First-principles data

Crystal & Symmetry & Case & Theory & Remark & Substitution energy E$_{sub}$ [eV] \\
\hline
chalcopyrite BeGeAs$_2$ & - & substitutional Se impurity at the As site (SeAs), substitution level 1/20 & HSE06 & doubtful: it includes the strain energy of another functional's geometry & 0.86 \\
hexagonal Rh$_3$W & P6$_3$/mmc & substitutional Hf impurity at the W site (HfW), substitution level 1/6 & PBEsol & - & -1.87 \\
cubic CuPt$_7$ & Fm$\bar{3}$m & substitutional Bi impurity at the Cu site (BiCu), substitution level 1/4 & LDA+SOC & doubtful & 0.73 \\
cubic Co$_7$Hf$_4$Ge$_6$ & Im$\bar{3}$m & substitutional Nb impurity at the Hf site (NbHf), substitution level 1/8 & PET-OMat-S (machine-learned potential) & - & 1.09 \\